Calculated properties

crystal; symmetry; method; width of the energy window where the principal components of Re ε differ in sign [eV]; CIE 1976 a,b chroma; L*; colour coordinate a*; colour coordinate b*; lowest plasma energy ħω_p over all polarisations [eV]
monoclinic Ca₂Rh₂Zn; C2/c, No. 15; r2SCAN; 0.00; 1; 76; 0.00; 1; 2.42
β-AlLi; Fd3̄m, No. 227; r2SCAN; 0.00; 5; 84; 2; -4; 2.61
ScPt; Cmcm; r2SCAN; 0.00; 2; 77; 2; 0.00; 3.58
orthorhombic PPd₃Pt₅; Cmcm, No. 63; r2SCAN; 0.00; 4; 85; 1; 4; 3.10